{"compound": "orthorhombic TaRuB", "space_group": "Pmma", "method": "r2SCAN", "calculated band gap [eV]": 0.0}
{"compound": "monoclinic LaAuO₃", "space_group": "C2/m", "method": "HSE06", "calculated band gap [eV]": 3.5}